r2SCAN gives rocksalt lead polonide a shear modulus of 24 GPa and a Young's modulus of 60 GPa.
r2SCAN+rVV10 gives BaGaBi2 (C2/c) a shear modulus of 16 GPa and a Young's modulus of 42 GPa.